Simulation summary

Compound & System & Method & Remark & Result \\
\hline
amorphous SiO2 with 4.1 OH per nm², carrying the product of O-H* + Ru(tmm)(CO)3 → O-Ru(CO)3(tmm·H)* & reaction Ru(CO)3(tmm·H)* + H2 → RuH(CO)3(tmm·H)* + H* (with that H on an atom that held the fragment), 1.45 nm² cell & HSE06-D3(BJ)//r2SCAN+rVV10 & not checked against measurements; one patch of a glass that a learned potential made; the slab has a lower form & activation barrier (from the adsorbed state) 1.26 eV; transition-state energy (relative to the separated reactants) 1.15 eV \\
H-terminated Si(100)-(2×1), one H per dimer atom & etch step (*Si)2(*SiH)SiH + H2(g) → (*Si)(*SiH)SiH2 + *SiH (H2 breaking the Si-Si back bond), simulation cell with a 1.18 nm² cross-section parallel to the surface & r2SCAN+rVV10 & this method missed its lab check on barriers & activation barrier (from the adsorbed state) 2.55 eV; transition-state energy (relative to the separated reactants) 2.51 eV; reverse barrier 1.94 eV; overall barrier (largest rise from any state to a later one) 2.55 eV \\